Simulation summary

Task: estimate the DFT-HSE06 result for a Cd_{Al} center in ordered Ga0.25Al0.75P in P-43m, cubic (ordered alloy).
Answer: distance from the Cd atom to its nearest neighbour, P (charge 0) 2.47 Å, displacement of the Cd atom from the lattice site (charge 0) 0.10 Å, distance from the Cd atom to its nearest neighbour, P (charge -1) 2.51 Å and displacement of the Cd atom from the lattice site (charge -1) 0.01 Å